Simulation summary

With PBE, we obtain for a neutral titanium self-interstitial in F6K2Ti (P-3, #147) (supercell size: 27 atoms) a computed widest gap near the Fermi level of 3.943 eV and a computed gap between filled and empty levels of 0.000 eV.
Calculations on a neutral vacancy on the aluminum sublattice in AlIn2P2Sb (Imm2, #44) (supercell size: 30 atoms) with PBEsol yield a computed widest gap near the Fermi level of 0.278 eV and a computed gap between filled and empty levels of 0.000 eV.
With PBEsol, we obtain for Pb substituting for Al (site 2 of 5) in Al5P2As3 (R3m) (1 in 20) (remark: doubtful: the moment doesn't fit the electron count, so bands are partly filled on this k-mesh) a computed widest gap near the Fermi level of 0.485 eV and a computed gap between filled and empty levels of 0.000 eV.
With HSE06@PBE, we obtain for neutral antisite gallium on the aluminum sublattice (next to 2 As and 2 Sb) in Al2As4Ga3Sb (Imm2, #44) (supercell size: 30 atoms) a computed widest gap near the Fermi level of 0.920 eV and a computed gap between filled and empty levels of 0.920 eV.